Q: What does GGA-PBEsol give for a 2D sheet of Bi2Te3 (uniaxially strained by +3% along a shortest lattice vector)?
A: The calculated band gap is 0.80 eV.

Q: What does r²SCAN give for TiTaCu6 (space group Pmm2) (+3.6% shear strain between [100] and [001])?
A: The average DOS within approximately ±0.2 eV of the Fermi level is 0.454 states/eV per atom, the strain-induced change in total energy is 2.351 meV/atom and the shearing stress is 1.572 GPa.

Task: estimate the GFN1-xTB (tight binding) result for monoclinic ordered WS0.75Se1.25 (space group Cm) ((100) in-plane biaxial strain of -1.5%).
Answer: V/N 17.6 A^3/atom

Task: estimate the MS2 result for a 2D sheet of Bi2Te2Se (both in-plane lattice constants changed by +1%) (remark: doubtful).
Answer: E_vac − E_VBM 6.10 eV

Q: What does GGA-PBEsol give for a 2D sheet of CaZnCl4?
A: The E_vac − E_VBM is 7.90 eV.

Task: estimate the GGA-PBE result for tetragonal ZrAgZnC2 (space group I-4m2) (-2.4% (001) biaxial strain, out-of-plane dimension fixed).
Answer: nearest-neighbor distance averaged over all atoms 2.099 angstrom, minimum first-shell distance around C 2.063 angstrom and longest C bond length in the first coordination shell 2.153 angstrom

Q: What does HSE give for monoclinic BiSbTe3 (space group C2/m) (C2/m-ordered, unlike-pair fraction 67%)?
A: The calculated band gap is 0.28 eV.

Task: estimate the PET-OMat-S+D3(BJ) (machine-learned potential) result for orthorhombic Al5B2P7 (space group Imm2) ((001) in-plane biaxial strain of -1.5%).
Answer: strain-induced change in total energy 4.261 meV/atom and mean in-plane stress (negative in compression) -2.652 GPa